Simulation summary

At the DFT (r2SCAN) level, triclinic ZrPd4Au7 (P-1) shows an average net Bader charge per Zr atom of 1.90 e, an average net Bader charge per Pd atom of -0.09 e and an average net Bader charge per Au atom of -0.22 e.
At the DFT (r2SCAN) level, orthorhombic FePd3Cu2 (Cmmm) shows an average net Bader charge per Fe atom of 0.80 e, an average net Bader charge per Pd atom of -0.40 e and an average net Bader charge per Cu atom of 0.20 e.
According to DFT (r2SCAN), orthorhombic LaZrCu10 (Pmmm) has an average net Bader charge per La atom of 1.46 e, an average net Bader charge per Zr atom of 1.67 e and an average net Bader charge per Cu atom of -0.31 e.
According to DFT (r2SCAN), tetragonal CrPd12Ga3 (P4/mmm) has an average net Bader charge per Cr atom of 1.05 e, an average net Bader charge per Pd atom of -0.26 e and an average net Bader charge per Ga atom of 0.69 e.
According to DFT (r2SCAN), monoclinic Y4Mg7Ge6 (C2/m) has an average net Bader charge per Y atom of 1.59 e, an average net Bader charge per Mg atom of 1.50 e and an average net Bader charge per Ge atom of -2.81 e.
At the DFT (r2SCAN) level, orthorhombic La2Fe5B4 (Fmmm) shows an average net Bader charge per La atom of 1.41 e, an average net Bader charge per Fe atom of 0.11 e and an average net Bader charge per B atom of -0.84 e.
According to r2SCAN+rVV10, hexagonal CsMgPO4·6H2O (P63mc) has an average net Bader charge per Cs atom of 0.91 e, an average net Bader charge per Mg atom of 1.79 e, an average net Bader charge per H atom of 0.64 e, an average net Bader charge per P atom of 3.86 e and an average net Bader charge per O atom of -1.43 e.
According to DFT (r2SCAN), CsS2IO8 (C2/m) has an average net Bader charge per Cs atom of 0.94 e, an average net Bader charge per S atom of 4.00 e, an average net Bader charge per I atom of 1.74 e and an average net Bader charge per O atom of -1.33 e.